Task: estimate the DFT (LDA) result for an As dopant on a S site (AsS) (site 2 of 2) in Zn₂Cd₂S₃Se (#42) (1/12 substitution) (remark: doubtful: it includes the strain energy of another functional's geometry).
Answer: energy of substitution 2.41 eV